First-principles data

1. Pd2 Pt1 S5 Se1, 2D sheet: r²SCAN (remark: doubtful: it includes the strain energy of another functional's geometry) E_mix (reference: Pt3SeS5 and Pd3SeS5 sheets of the same type) -0.051 meV atom⁻¹